Formula  Space group  Functional  Result
Xe(100) on top of CaH₂(100)  -  r2SCAN+rVV10  ideal work of separation 0.114 J m-2; smallest cross-interface atomic separation 3.47 Å; potential step due to the interface dipole -0.199 eV
delta-MoN  P63mc  r2SCAN  net magnetic moment μ 0.00 μ_B/atom